Calculated properties

Sr5Al5Sn (P-6m2, hexagonal), Al-site Hg (3-fold site), 1 in 20 by r²SCAN (remark: doubtful) => substitution energy E_sub -0.40 eV
K3Ta2PbO9 (P-3m1, trigonal), K-site Y (site 1 of 2), 1 in 6 by MACE-MPA-0 (machine-learned potential) => substitution energy E_sub -6.47 eV
δ-MoN (P63mc), La substituting for Mo (site 1 of 2), 1 in 16 by r2SCAN-L => substitution energy E_sub 1.72 eV
CuAl2O4 (I41/amd, tetragonal), Al-site P, 1 in 8 by PBEsol => substitution energy E_sub 1.77 eV
CuIn3As2Te2 (P-4m2, tetragonal), Cu-site Hg, 1 in 4 by r2SCAN+rVV10 (remark: doubtful) => substitution energy E_sub 0.49 eV
chalcopyrite CdGeAs2 (I-42d), Ga substituting for Ge, 1 in 8 by MACE-MPA-0+D3(BJ) (machine-learned potential) => substitution energy E_sub -0.42 eV
NbSe2 (P-6m2, hexagonal), Nb-site Ir (site 1 of 3), 1 in 12 by LDA (remark: doubtful: it includes the strain energy of another functional's geometry) => substitution energy E_sub 1.58 eV
Hf3Zr2Se7Te3 (P3m1, trigonal), Se-site P (site 6 of 7), 1 in 21 by r2SCAN+D3(BJ) => substitution energy E_sub 1.58 eV
Ca2Pd6Si (R-3m, rhombohedral), Si-site Pb, 1 in 4 by PBEsol => substitution energy E_sub 2.86 eV
Li2MgIr (P-43m, cubic), Mg-site Ca (next to 4 Ir, 4 Li and 6 Mg), 1 in 8 by LDA (remark: doubtful: it includes the strain energy of another functional's geometry) => substitution energy E_sub 0.36 eV
SiBiTe3, Bi-site Ge in a sheet, 1 in 6 by r²SCAN => substitution energy E_sub 1.10 eV
K2MgH4Cr2O10 (P-1, triclinic), Cr-site W, 1 in 6 by r²SCAN (remark: doubtful: the cell isn't fully relaxed) => substitution energy E_sub -1.74 eV
Si4C3Ge (Amm2, orthorhombic), Ge-site P, 1 in 4 by r²SCAN => substitution energy E_sub -1.73 eV
Nb5Ru6Pt (C2/m, monoclinic), Nb-site Ta (site 3 of 3), 1 in 10 by vdW-DF-C09 (remark: doubtful: it includes the strain energy of another functional's geometry) => substitution energy E_sub -0.31 eV
Zr2Sn3S5Se5 (P1, triclinic), S-site P (site 1 of 5), 1 in 10 by r2SCAN+D3(BJ) => substitution energy E_sub 2.19 eV
TaCo2 (Fd-3m, cubic), Co-site Na, 1 in 16 by PBEsol => substitution energy E_sub 4.39 eV
ilmenite-type CuVO3 (R-3, rhombohedral), vanadium-site Pb, 1 in 8 by PBEsol => substitution energy E_sub 6.22 eV
Nb5Se4 (I4/m), Br substituting for Se, 1 in 12 by rev-vdW-DF2 (remark: doubtful: it includes the strain energy of another functional's geometry) => substitution energy E_sub 1.22 eV
Cr3Si-type Mo3Al, Mo-site Re, 1 in 24 by r²SCAN => substitution energy E_sub 0.02 eV
Ba8Pd3P (R-3m, rhombohedral), P-site As, 1 in 4 by PBEsol => substitution energy E_sub -0.02 eV
Pd3Ni3GeSi5 (P4mm), Pt substituting for Ni (site 2 of 3), 1 in 12 by PBEsol => substitution energy E_sub -0.37 eV
TiIr2RhAl4 (R-3m), In substituting for Al (8-fold site), 1 in 16 by optB88-vdW (remark: not the ground state; doubtful: it includes the strain energy of another functional's geometry) => substitution energy E_sub 1.83 eV
rock-salt ZrC (Fm-3m, cubic), Zr-site Rh, 1 in 16 by LDA (remark: doubtful: it includes the strain energy of another functional's geometry) => substitution energy E_sub 4.61 eV
BaSnO3 (Imma, orthorhombic), Ba-site Na, 1 in 6 by HSE06 (remark: doubtful: it includes the strain energy of another functional's geometry) => substitution energy E_sub 5.97 eV